Calculated properties

Crystal, Space group, Functional, Color coordinate L*, Colour parameter a*, b*, C* (CIELAB color)
GeIrSr, P2_13, DFT-r2SCAN, 76, 0.00, 1, 1